compound	system	method	remark	result
clean (110) surface of tungsten	reaction HfCpCl3 → Hf(C5H5)Cl2* + Cl* (HfCpCl3 = trichloro(cyclopentadienyl)hafnium) at a full inhibitor layer of butanethiol (bound by BuSH → C4H9S* + ½ H2; 6.1 per nm²), 1.48 nm² cell	rev-vdW-DF2//r2SCAN+rVV10	not checked against measurements; from a constrained structure, not a true saddle; its electronic state is in doubt	transition-state energy referenced to the reactants at infinite separation 5.33 eV; activation barrier relative to the adsorbed state 5.62 eV
clean (111) surface of copper	reaction Ru(EtCp)2 → Ru(EtCp)* + EtCp* (Ru(EtCp)2 = bis(ethylcyclopentadienyl)ruthenium) at a full inhibitor layer of imidazole (bound by imidazole → C3H3N2* + ½ H2; 6.1 per nm²), 1.48 nm² cell	optB88-vdW//r2SCAN+rVV10	not checked against measurements; a surface atom is drawn up, over an unknown barrier; from a constrained structure, not a true saddle	transition-state energy referenced to the reactants at infinite separation 3.46 eV; activation barrier relative to the adsorbed state 4.30 eV
α-cristobalite SiO2(101) with 4.9 single silanols per nm²	reaction O-[C3H9Si]* + HfCl4 → O-HfCl3* + [C3H9Si]Cl at a full inhibitor layer of (dimethylamino)trimethylsilane (bound by SiMe3(NMe2) + H* → SiC3H9* + C2H7N; 2.5 per nm²), 1.63 nm² cell	optB88-vdW//r2SCAN+rVV10	not checked against measurements	transition-state energy referenced to the reactants at infinite separation 1.03 eV; reaction energy to the fully separated products, referenced to the separated reactants -0.17 eV
OH-terminated hexagonal La<sub>2</sub>O<sub>3</sub>(0001) at a coverage of 10.0 OH nm⁻²	reaction O-H* + RuO4 → O-RuO3(OH)*, 1.20 nm² cell	optB88-vdW//r2SCAN+rVV10	r2SCAN+rVV10 missed its lab check on barriers; the slab has a lower form; the surface has many forms, and lower ones may exist	transition-state energy referenced to the reactants at infinite separation -0.44 eV
amorphous HfO2 with 6.7 OH per nm²	reaction O-H* + Hf(NEtMe)4 → O-Hf(NEtMe)3* + HNEtMe (Hf(NEtMe)4 = tetrakis(ethylmethylamido)hafnium) at a full inhibitor layer of bis(dimethylamino)dimethylsilane (bound by SiMe2(NMe2)2 + H* → SiC4H12N* + C2H7N; 1.7 per nm²), 1.19 nm² cell	rev-vdW-DF2//r2SCAN+rVV10	not checked against measurements; a surface atom is drawn up, over an unknown barrier; an unconfirmed saddle; one patch of a glass that a learned potential made	transition-state energy referenced to the reactants at infinite separation 1.00 eV; ΔE‡ shift of the TS level by the inhibitor (inhibited − uninhibited, best site on each) 2.76 eV
amorphous Al<sub>2</sub>O<sub>3</sub> with 7.2 OH/nm²	reaction MoCl5 → MoCl4* + Cl* at a full inhibitor layer of benzoic acid (bound by PhCOOH + OH* → C7H5O2* + H2O; 4.5 per nm²), less one molecule per cell,, 1.11 nm² cell	r2SCAN+rVV10	not checked against measurements; from a constrained structure, not a true saddle; one patch of a glass that a learned potential made; the slab has a lower form	transition-state energy referenced to the reactants at infinite separation 0.48 eV; activation barrier relative to the adsorbed state 1.24 eV; ΔE‡ shift of the TS level by the inhibitor (inhibited − uninhibited, best site on each) 2.24 eV
clean TiN(100)	reaction [C5H8N]* + Ru(EtCp)2 → EtCp* + [C5H8N]Ru(EtCp)* (Ru(EtCp)2 = bis(ethylcyclopentadienyl)ruthenium) at a full inhibitor layer of pentanenitrile (bound by BuCN → C5H8N* + ½ H2; 2.8 per nm²), less one molecule per cell,, 1.78 nm² cell	rev-vdW-DF2//r2SCAN+rVV10	not checked against measurements; from a constrained structure, not a true saddle; its electronic state is in doubt; the constraint may raise the top	transition-state energy referenced to the reactants at infinite separation 1.73 eV; activation barrier relative to the adsorbed state 2.98 eV
clean (10-10) surface of ruthenium	reaction [C6H6N]* + MoCl5 → Cl* + [C6H6N]MoCl4* at a full inhibitor layer of aniline (bound by aniline → C6H6N* + ½ H2; 3.3 per nm²), 0.92 nm² cell	optB88-vdW//r2SCAN+rVV10	not checked against measurements; its electronic state is in doubt; r2SCAN+rVV10's magnetism here may be an artefact	transition-state energy referenced to the reactants at infinite separation -1.22 eV; energy of the adsorbed products relative to the separated reactants -1.60 eV